Simulation summary

Cs6HgBiF2 (#225)
functional: PBEsol, at 300 K with vibrations
volume at 300 K with vibrations by PBEsol: 41.96 Å³ per atom

CaPb(BO3)2 (R-3)
functional: r²SCAN
net magnetic moment: 0.00 μB per atom

ZrNb4O8 (P63/mmc)
functional: r²SCAN
formation energy: -2.81 eV per atom

SrEuSi4 (#119)
functional: r²SCAN
volume: 21.8 Å³ per atom

Eu3BN2Cl3 (#5)
functional: r²SCAN
largest atomic moment: 6.71 μB
magnetisation: 1.20 T
lead of parallel spins over the best other order: 9 meV per magnetic atom

LaNi4Ga (Cmmm)
functional: r²SCAN+rVV10
volume: 14.4 Å³ per atom

Rb3Cu3Bi2 (#166)
functional: r²SCAN+rVV10
bulk modulus: 20 GPa

GdPtAs (P63/mmc)
functional: r²SCAN
shear modulus: 48 GPa
Young's modulus: 126 GPa

Li2PtI6 (#162)
functional: HSE06
calculated least direct gap: 1.24 eV

ScCoH6 (R-3m)
functional: r²SCAN
density: 3.55 g/cm³
energy above competing phases: 54 meV/atom
cohesive energy: 3.09 eV/atom

MnFeS2 (Pna21)
functional: r²SCAN
formation energy: -0.80 eV per atom

CsVCl3 (P63/mmc)
functional: r²SCAN+rVV10
net magnetic moment: 0.00 μB per atom

CsAuO (#139)
functional: PBE
calculated band gap: 1.35 eV

NaCaY2F9 (#173)
functional: r²SCAN
formation energy: -4.22 eV per atom

AgBiP2S6 (#163)
functional: r²SCAN+rVV10
net magnetic moment: 0.00 μB per atom

CrFeAs (P-62m)
functional: r²SCAN
density: 6.97 g/cm³
energy above competing phases: 127 meV/atom
cohesive energy: 3.82 eV/atom
states at Fermi level: 0.70 per eV per atom